Computed values

Task: estimate the r2SCAN-D4//ωB97X-D3(BJ) result for the gas-phase dissociation SeO2Br2 → SeO2Br + Br (remark: not checked against measurements).
Answer: BDE at 0 K 1.45 eV

Q: What does r2SCAN-D4//ωB97X-D3(BJ) give for the gas-phase dissociative electron attachment e⁻ + GeMe2(OH)2 → GeMe2(OH) + OH⁻ (remark: not checked against measurements)?
A: The reaction threshold energy from thermochemistry at 0 K is 2.81 eV.